clean Si(100)-p(2×2) with buckled dimers, band of the Hf-N stretch of N bonded to two C and Hf (mixed with the rock of CH3 bonded to C; skeletal bend at N bonded to two C and Hf; 2 modes per cell) at the reacting site after the step Hf(NEtMe)4 → Hf(NEtMe)3* + NEtMe*, supercell cross-section 1.2 nm² | r2SCAN+rVV10 (remark: the product may have lower forms) | mean harmonic wavenumber weighted by IR intensity 581 cm^-1 | harmonic vibrational frequency upon H-to-D isotopic substitution 505 cm^-1
gaseous HfBr | PBE0-D3(BJ) (remark: spin-orbit coupling is treated only roughly) | total dipole moment 1.47 D | highest occupied molecular orbital eigenvalue, ε_HOMO -5.17 eV | computed ε_LUMO − ε_HOMO 3.00 eV | zero-point vibrational correction 1.5 kJ mol⁻¹ | standard-state entropy at 298 K 269 J/(mol K) | harmonic wavenumber of the strongest infrared band 250 cm^-1
reaction Ru(Me-amd)2(CO)2* → Ru(Me-amd)(CO)2* + Me-amd* on Ru(0001) precovered with 5.0 H per nm², 1.59 nm² cell, Me-amd: N,N'-dimethylacetamidinate | harmonic transition-state theory on optB88-vdW//rev-vdW-DF2 (remark: the same calculation in rev-vdW-DF2 missed its lab check on clean surfaces' barriers; the search may have missed a lower arrangement of the layer; DFT didn't follow the whole path; may be too fast, as any rise to the separated fragments isn't counted) | log10(k1/s⁻¹), forward step, T = 200 °C 11.8 | log10(k1/s⁻¹), forward step, T = 300 °C 12.1 | log10(k1/s⁻¹), forward step, T = 400 °C 12.4 | log10 of the reactive sticking probability at 300 °C, assuming no blocking by the layer 0.0
gaseous WO(NH2)2, name: diamidooxotungsten | ωB97M-V//ωB97X-D3(BJ) | ground-state spin multiplicity (2S + 1) 1
an adlayer of Cp on Ni/Si-terminated NiSi(111), 1.54 nm² cell | r2SCAN+rVV10//rev-vdW-DF2 (remark: not checked against measurements; the surface itself rearranges) | ΔEf per adsorbate at 3.9 nm^-2 vs. CH4(g) and H2(g), mean 5.51 eV
second intermediate in the aqueous oxidation of the Ge-Si bond of Ge(GeH3)(SiH3)(OH)-SiH3 (a cluster model of SiGe) by peracetic acid, 3 further explicit waters, etchant at 1 mol/L, multistep oxidation; at this point: with the bond whole | ωB97M-V/SMD//B3LYP-D4 | WBI(Ge–Si_leaving) 0.86 | IAO charge on the central Ge atom 0.25 e | intrinsic atomic orbital (IAO) charge of the departing silicon 0.61 e
m-hafnium oxide, Co_i, 0 charge state, S = 1/2, symmetry close to C1 | r2SCAN on HSE06 geometries | total spin population on the Co atoms 1.27 electrons | total spin population on the Hf atoms -0.23 electrons | total spin population on the O atoms -0.04 electrons
V_Ti at the Si-terminated (110) surface of FeB-type TiSi, topmost atoms moved to the most favorable positions found, as-cut periodicity retained | RPBE (remark: the same calculation in r2SCAN missed its lab check on pure metals' adatoms; a lower path may exist; uses lower magnetic states in which it wasn't relaxed; this form of the face wouldn't be stable in equilibrium) | diffusion barrier Em along [001] 2.69 eV | effective diffusion barrier along [001], formation energy plus migration barrier, stoichiometric crystal at 300 °C 3.40 eV | migration energy perpendicular to [001] 2.97 eV | sum of formation and migration energies for diffusion across [001], stoichiometric composition at 300 °C 3.68 eV
dihafnium silicide (space group I4/mcm), Fuchs–Sondheimer p = 0, no grain-boundary scattering, averaged over orientations | r2SCAN + a Boltzmann size-effect model (remark: not checked against measurements; its bulk resistivity comes from a calculation that missed its lab check) | 295 K resistivity of a 5 nm-thick film 53.7 μΩ·cm | 295 K resistivity of a 10 nm-thick film 40.8 μΩ·cm | 295 K resistivity of a 20 nm-thick film 33.8 μΩ·cm | 295 K resistivity of a 50 nm-thick film 29.6 μΩ·cm
Se-doped InAs (F-43m, 6.6×10²⁰ cm⁻³, 3.7% of As sites substituted), periodic doping, neutral charge state, lattice vectors held at pristine r2SCAN+rVV10 values, SOC off | HSE06 on r2SCAN geometries (remark: this method missed its lab check) | Burstein–Moss shift ΔEBM (undoped host, rigid bands, same electron concentration) 1.514 eV | electron optical mass (pristine host, rigid-band model, same carrier concentration) 0.233 m_e | unscreened plasmon energy of the undoped host at matched electron density in the rigid-band approximation (RBA) 1.97 eV
the reaction cyclo[CH(SiH)CHCHCHCH]* → cyclo[CH(Si)CHCHCHCH]* + H* on Co/Si-terminated CoSi2(110) | harmonic transition-state theory on optB88-vdW//rev-vdW-DF2 (remark: the same calculation in rev-vdW-DF2 missed its lab check on barriers; the saddle has no imaginary mode on a rigid slab) | log10(k1/s⁻¹), forward step, T = 200 °C 9.0 | log10(k1/s⁻¹), forward step, T = 300 °C 9.9 | log10(k1/s⁻¹), forward step, T = 400 °C 10.6 | common logarithm of the rate constant of the back reaction in s⁻¹ per site, at 300 °C and unit coverages 7.9
NH2 adsorbed on β-Si3N4(0001) with 6.0 NH2 and 6.0 NH per nm², molecular adsorbate, areal density 0.67 nm⁻² | ωB97M-V//r2SCAN+rVV10 (remark: not checked against measurements) | energy of adsorption, negative when adsorption is favorable -0.26 eV